Crystal  Theory  Remark  Thermochemical threshold energy at 0 K [eV]
electron-attachment-induced fragmentation of gaseous Se(SiH3) into SiH3⁻ and a neutral selenium atom  r²SCAN-D4//ωB97X-D3(BJ)  not checked against measurements  1.88
gas-phase dissociative ionization e⁻ + W(NtBu)(NMe2)2 → W(NtBu)(NMe2) + NMe2⁺ + 2 e⁻  r²SCAN-D4//ωB97X-D3(BJ)  not checked against measurements; a ground state's spin is unsure; the ion is taken intact, though it has a lower isomer  12.45
gas-phase dissociative ionization e⁻ + SiMe(NCO) → Si(NCO) + CH3⁺ + 2 e⁻  ωB97M-V//ωB97X-D3(BJ)  not checked against measurements  12.92
the gas-phase ion-pair formation e⁻ + AlH(iBu) → Al(iBu)⁺ + H⁻ + e⁻  r²SCAN-D4//ωB97X-D3(BJ)  not checked against measurements  8.55
gas-phase electron-impact dissociative ionization e + NHF2 → NF2⁺ + H + 2e  CCSD(T)//ωB97X-D3(BJ)  not checked against measurements  14.69
the gas-phase dissociative electron attachment e⁻ + Ir(C5Me5)(C2H4)2 → Ir(C5Me5)(C2H4)⁻ + C2H4  r²SCAN-D4//ωB97X-D3(BJ)  not checked against measurements  1.44
dissociative electron ionisation of an isolated MnBr(CO)5 molecule giving neutral Mn(CO)5, Br⁺ and 2 outgoing electrons  r²SCAN-D4//ωB97X-D3(BJ)  not checked against measurements; the double hybrid and the other functionals disagree  14.47
gas-phase DEA channel GaCl(OH)2 + e⁻ → GaCl(OH)⁻ + OH  B2GP-PLYP-D3(BJ)//ωB97X-D3(BJ)  not checked against measurements  1.66
dissociative electron ionisation of an isolated RuH2(CO)3 molecule giving neutral RuH(CO)3, H⁺ and 2 outgoing electrons  ωB97M-V//ωB97X-D3(BJ)  not checked against measurements  16.33
dissociative electron ionisation of an isolated AlCl2(OH) molecule giving neutral AlCl(OH), Cl⁺ and 2 outgoing electrons  ωB97M-V//ωB97X-D3(BJ)  not checked against measurements  18.08
reaction CHFBrI(g) + e⁻ → CHBrI⁺(g) + F⁻(g) + e⁻  ωB97M-V//ωB97X-D3(BJ)  not checked against measurements  9.15
dissociative electron capture by gaseous NiCl2(OH2) to form atomic chlorine and NiCl(OH2)⁻ (a loose cluster of fragments)  CCSD(T)//ωB97X-D3(BJ)  not checked against measurements; a ground state's spin is unsure; an electronic state is unsure  2.90
reaction CHI3(g) + e⁻ → CHI2(g) + I⁻(g)  ωB97M-V//ωB97X-D3(BJ)  not checked against measurements  -1.08
reaction NiF(OH)(g) + e⁻ → Ni(OH)⁺(g) + F⁻(g) + e⁻  ωB97M-V//ωB97X-D3(BJ)  not checked against measurements  10.11
dissociative electron attachment to gas-phase AsOI2 yielding AsOI⁻ + I  B2GP-PLYP-D3(BJ)//ωB97X-D3(BJ)  not checked against measurements  -1.59
gas-phase dissociative ionization e⁻ + SnCl(NMe2) → Sn(NMe2)⁺ + Cl + 2 e⁻  r²SCAN-D4//ωB97X-D3(BJ)  not checked against measurements  10.56